Relaxed structures from a DFT study of these cases:
- a Si dangling bond (backed by two O and one Si) with added SH near the interface of SiO2 on Si0.75Ge0.25(110) strained to Si
- a Si dangling bond (backed by two O and one Si) near the interface of SiO2 on Si0.75Ge0.25(110) strained to Si

They can include metastable forms and reference structures, such as a clean host or a free molecule. Learned potentials proposed many of the starting structures, and made any amorphous part.

A periodic cell (Ge24H6O73SSi128), relaxed in HSE06:
232
Lattice="10.8886 0 0 0 11.5491 0 -0.1192 0.8476 31.2664" pbc="T T T"
Si 1.49 0.307 0.641
Si 1.489 4.074 0.566
Si 7.952 6.071 0.642
Si 1.451 7.887 0.647
Si 7.927 2.155 0.655
Si 2.84 6.016 0.694
Si 2.718 9.867 0.717
Si 2.891 2.192 0.794
Si 6.691 8.026 0.838
Si 8.051 9.932 0.817
Si 6.617 0.216 0.872
Si 6.678 4.126 0.853
Si -0.005 0.296 2.515
Si 9.49 2.196 2.469
Si 0.005 4.116 2.467
Si 9.486 6.021 2.469
Ge 0.009 7.946 2.572
Si 9.531 9.919 2.621
Si 4.014 6.045 2.722
Si 3.982 9.9 2.701
Si 5.339 0.243 2.798
Si 4.045 2.177 2.799
Ge 5.395 4.123 2.823
Ge 5.386 7.99 2.797
Si 1.234 0.269 4.544
Si 8.156 2.193 4.468
Si 1.282 4.163 4.49
Si 8.2 6.046 4.495
Si 6.784 0.289 4.621
Ge 2.607 2.2 4.65
Si 2.664 6.048 4.611
Si 1.298 7.944 4.611
Ge 2.643 9.902 4.643
Ge 8.184 9.903 4.603
Si 6.859 4.132 4.663
Si 6.823 7.945 4.671
Si 10.854 0.249 6.508
Ge 9.47 2.174 6.475
Ge -0.018 4.158 6.492
Si 4.087 6.049 6.502
Si 9.501 6.097 6.46
Si -0.022 7.986 6.548
Si 5.463 0.263 6.561
Ge 4.082 2.215 6.587
Si 5.476 4.152 6.555
Si 5.438 7.977 6.569
Si 4.089 9.904 6.562
Si 9.518 9.894 6.574
Ge 8.134 6.075 8.418
Ge 1.357 0.279 8.462
Si 6.804 0.277 8.482
Si 2.711 2.234 8.525
Si 8.136 2.2 8.462
Si 1.344 4.119 8.472
Si 6.788 4.112 8.485
Ge 2.727 6.062 8.47
Si 1.349 8.009 8.468
Si 6.76 8.02 8.516
Si 2.75 9.884 8.497
Si 8.157 9.909 8.486
Si -0.019 0.288 10.428
Ge 5.421 0.284 10.434
Si 9.505 2.204 10.382
Si 0.004 4.102 10.398
Ge 5.434 4.141 10.448
Si 4.099 6.105 10.417
Ge 9.562 6.082 10.389
Si 0.037 8.04 10.423
Si 9.531 9.917 10.393
Si 4.028 2.22 10.451
Si 5.448 8.006 10.47
Si 4.054 9.878 10.459
Si 8.154 2.216 12.308
Si 1.35 4.128 12.327
Ge 2.708 6.09 12.341
Si 1.374 11.825 12.338
Si 2.702 2.21 12.376
Si 6.804 4.118 12.399
Ge 8.155 6.079 12.376
Si 1.34 8.045 12.39
Si 6.761 8.016 12.426
Si 2.739 9.924 12.408
Ge 8.18 9.921 12.36
Si 6.796 11.859 12.387
Ge 9.573 2.254 14.217
Si 4.084 2.198 14.279
Si 5.452 4.099 14.315
Si 0.045 4.194 14.265
Ge 4.123 6.096 14.329
Si 9.563 6.099 14.292
Si 0.011 8.009 14.333
Si 9.521 9.884 14.329
Ge 0.048 11.803 14.323
Si 5.451 11.857 14.312
Si 5.452 8.062 14.392
Si 4.061 9.95 14.383
Si 1.482 4.134 16.123
Si 2.795 2.203 16.223
Ge 8.282 2.239 16.242
Si 6.798 4.121 16.228
Ge 8.119 6.096 16.188
Si 8.12 9.928 16.202
Si 6.855 11.881 16.199
Si 2.745 6.072 16.265
Si 1.379 11.877 16.313
Ge 1.32 8.014 16.362
Si 6.718 8.053 16.388
Si 2.742 9.96 16.372
Si 0.224 4.209 18.046
Si 4.159 2.229 18.14
Si 9.55 5.954 18.058
Si 9.403 10.009 18.131
Si 5.555 11.896 18.128
Si 9.719 2.339 18.181
Si 5.492 4.145 18.177
Si 4.077 6.019 18.188
Si 10.658 8.01 18.25
Si 0.007 11.808 18.25
Si 4.125 10.096 18.313
Si 5.305 7.995 18.379
H 3.271 2.197 19.336
O 8.684 2.769 19.389
O 1.1 4.332 19.448
O 8.632 5.51 19.354
O 8.393 10.178 19.417
O 6.423 4.108 19.541
O 6.407 11.854 19.538
O 3.189 5.929 19.568
O 0.919 11.495 19.581
O 3.419 10.709 19.692
O 6.072 7.69 19.824
Si 7.989 4.135 19.923
Si 1.96 5.317 20.403
Si 0.595 8.027 20.431
Si 7.378 10.916 20.423
Si 2.004 10.702 20.484
O 1.779 9.108 20.639
O 1.068 6.556 20.931
Si 6.087 8.237 21.342
O 6.604 9.765 21.256
O 8.24 4.144 21.49
O 8.072 11.888 21.511
S 9.926 8.802 21.618
O 2.475 4.492 21.676
O 1.935 11.402 21.934
O 4.613 8.265 22.026
O 6.957 7.282 22.338
O 3.035 2.068 22.569
O 4.91 3.934 22.57
Si 3.318 3.65 22.735
H 10.728 8.975 22.685
Si 7.665 0.804 23.003
O 6.577 1.986 22.989
Si 8.679 4.583 22.959
Si 2.032 0.938 23.134
O 9.126 6.137 23.065
O 9.914 3.681 23.452
Si 8.066 7.279 23.534
O 0.648 1.639 23.601
Si 6.046 3.375 23.593
Si 4.389 8.349 23.625
O 8.983 1.238 23.803
O 7.32 4.339 23.821
O 8.331 8.861 23.846
O 6.958 11.15 23.779
O 3.121 9.259 23.984
Si 10.168 2.256 24.175
O 4.067 6.869 24.218
O 2.902 4.013 24.265
O 5.722 8.957 24.323
Si 7.128 9.737 24.497
O 2.616 11.742 24.451
O 0.73 10.033 24.862
O 5.305 3.225 25.034
Si 2.33 10.242 24.994
O 7.771 6.79 25.079
H 0.259 9.345 25.331
Si 3.869 3.772 25.551
O 10.106 2.508 25.784
Si 3.577 6.679 25.753
O 1.974 6.915 25.886
O 7.482 10.016 26.043
O 10.256 7.119 26.13
O 3.991 5.211 26.288
Si 8.776 6.437 26.296
O 9.053 4.848 26.351
O 3.236 2.671 26.529
O 2.833 9.994 26.517
H 6.485 0.761 26.596
O 4.331 7.824 26.596
Si 0.764 7.009 26.948
Si 9.454 3.409 26.961
Si 6.661 10.946 27.09
Si 4.017 9.235 27.322
O 5.24 10.255 27.324
O 8.126 2.776 27.649
O 8.124 7.013 27.653
O 1.373 1.298 27.822
O 0.934 8.318 27.867
Si 2.64 2.281 27.962
O 0.837 5.772 27.951
O 10.477 3.566 28.207
O 7.446 10.951 28.501
O 9.86 12.04 28.575
O 2.164 3.635 28.716
O 9.64 9.45 28.735
Si 0.774 4.447 28.845
O 3.739 1.5 28.858
O 7.375 4.936 28.943
O 3.783 8.803 28.87
Si 7.453 3.341 29.012
Si 7.409 6.532 29.01
Si 0.532 12.119 28.986
O 5.931 2.833 29.103
O 5.9 7.118 29.094
Si 0.315 9.183 29.067
O 1.087 10.604 29.137
Si 8.909 10.843 29.121
Si 4.791 2.073 29.939
Si 4.739 7.946 29.866
O 8.304 2.907 30.332
O 8.297 6.969 30.304
O 0.664 1.316 30.416
O 0.533 4.822 30.398
O 0.463 8.506 30.522
O 3.783 6.932 30.69
O 8.851 10.922 30.726
O 5.495 0.916 30.816
H 3.547 10.74 30.847
O 3.98 3.06 30.928
O 5.489 8.974 30.86
H 5.587 5.011 31.002
